[HISS] InBi2Te4 (R-3m): theoretical band gap = 0.0 eV
[HSE06] MnFe3CoPd2Ni (C2/m): theoretical band gap = 0.0 eV
[PBEsol] RuIrCu, (101)-oriented slab, roughly 10 Å in thickness, outermost Cu sites occupied by Rh: theoretical band gap = 0.0 eV
[r2SCAN] CaBiO2I(110) surface (Cmcm, orthorhombic), film 5.2 angstroms in thickness: theoretical band gap = 3.6 eV
[HSE06] Ti2TaMo3 (P3m1, trigonal): theoretical band gap = 0.0 eV
[PBEsol] W2Cu5Pt7Ni2 (I-42m, tetragonal): theoretical band gap = 0.0 eV
[r2SCAN+SOC] ZnSnSbBi (R3m), (11-20) surface, 6.8 Å film: theoretical band gap = 0.0 eV
[HSE06] HfTi3Ni4Ga2Bi2 (C2, monoclinic) (remark: doubtful): theoretical band gap = 0.6 eV
[TM] Sn2SiGe2(100) surface (C2/m, monoclinic), film 9.4 angstroms in thickness: theoretical band gap = 0.0 eV
[HISS] V4Rh (C2/m), (001) surface, 10.5 Å film: theoretical band gap = 0.0 eV
[HSE06] TaNb2Co9, (0001) film, about 12 Å thick (on the ordered crystal's own axes): theoretical band gap = 0.0 eV
[PBEsol] L12 Pd3Sn(311) surface (Pm-3m, cubic), film 6.0 angstroms in thickness: theoretical band gap = 0.0 eV
[r2SCAN+D3(BJ)] IrCu3(10-10) surface (P63/mmc, hexagonal), film 13.4 angstroms in thickness: theoretical band gap = 0.0 eV
[HSE06+D3] HfZrTiPtS8 (P2/m, monoclinic): theoretical band gap = 1.3 eV
[HSE12] VSnS4(001) surface (P21/c, monoclinic), film 6.2 angstroms in thickness: theoretical band gap = 2.1 eV
[HSE06] Ta5W(110) surface (P4/mmm, tetragonal), film 4.6 angstroms in thickness: theoretical band gap = 0.0 eV
[HSE06] MgY2Au(110) surface (P4/mmm, tetragonal), film 7.8 angstroms in thickness: theoretical band gap = 0.0 eV
[AM05] LuHOSe (P21/m, monoclinic): theoretical band gap = 2.2 eV
[r2SCAN] Ca3Pt4Si2(010) surface (C2/m, monoclinic), film 6.4 angstroms in thickness: theoretical band gap = 0.0 eV
[HSE06] Ba3Mg2 (P4/mmm), (110) surface, 6.0 Å film: theoretical band gap = 0.0 eV
[HSEsol+SOC] HfTiNbN3(11-20) surface (P3m1, trigonal), film 6.2 angstroms in thickness: theoretical band gap = 0.0 eV
[r2SCAN] MoPd2Au2 (P-3m1): theoretical band gap = 0.0 eV
[rev-vdW-DF2] Mg2ZnN2 (I4/mmm, tetragonal): theoretical band gap = 0.5 eV
[HSE06+D3(BJ)] Hf2VS4Se2 (C2/m, monoclinic), freestanding sheet, 2 ML (remark: doubtful): theoretical band gap = 0.5 eV
[HSE06] Zn4HgSeTe4 (Cm, monoclinic): theoretical band gap = 0.8 eV
[r2SCAN] LaIrZn(11-20) surface (P-6m2, hexagonal), film 10.8 angstroms in thickness: theoretical band gap = 0.0 eV
[LDA] In3Al2Sb5 (Imm2, orthorhombic): theoretical band gap = 0.2 eV
[HSE06] ScRu2P2 (I4/mmm): theoretical band gap = 0.0 eV
[PBEsol] EuHg(110) surface (Pm-3m, cubic), film 10.7 angstroms in thickness: theoretical band gap = 0.0 eV
[HSE12] SrCa5Zn6(010) surface (Cmmm, orthorhombic), film 7.8 angstroms in thickness: theoretical band gap = 0.0 eV
[HSE06] Nb2CoSi2 (C2/m), (010) surface, 5.5 Å film: theoretical band gap = 0.0 eV
[r2SCAN+D3(BJ)-ATM] barite (barium sulfate), (001) slab, film 10.7 angstroms in thickness: theoretical band gap = 6.1 eV